Calculated properties

Compound  System  Theory  Remark  Core-level C 1s binding energy (from the vacuum level of the adsorbate-free surface, calibrated to one measured line) [eV]
α-cristobalite SiO2(101) with 4.9 single silanols per nm²  C atom (in C2H6In; bonded to 3 H and In; one of 2 alike) of the adsorbed product of the step O-H* + InMe3 → O-InMe2* + CH4, coverage 0.61 per nm²  HSE06 ΔSCF on r²SCAN+rVV10 geometries  its lab check passed, but had no case like this; the product may have lower forms  289.38